DFT results

We ran transition-state theory on HSE06-D3(BJ)//r2SCAN+rVV10 on the reaction O-H* + HfCp(NMe2)3 → O-Hf(C5H5)(NMe2)2* + HNMe2 (HfCp(NMe2)3 = (cyclopentadienyl)tris(dimethylamido)hafnium) at a full inhibitor layer of (dimethylamino)dimethyl(octyl)silane (bound by SiMe2(nOct)(NMe2) + H* → SiC10H23* + C2H7N; 2.8 per nm²), less one molecule per cell, on amorphous SiO2 surface with an OH density of 4.1 nm⁻² (10 Pa gas pressure, 1.45 nm² cell) (remark: not checked against measurements; an unconfirmed saddle; one patch of a glass that a learned potential made; the reference layer relaxed to a lower form; the separated products may be too high; the slab has a lower form; with estimated vibrations) and found that its log10 of the net turnover frequency in s⁻¹ at 150 °C, neglecting competing reactions is -9.8, its log10 of the net turnover frequency in s⁻¹ at 250 °C, neglecting competing reactions is -9.1 and its log10 of the net turnover frequency in s⁻¹ at 350 °C, neglecting competing reactions is -8.6.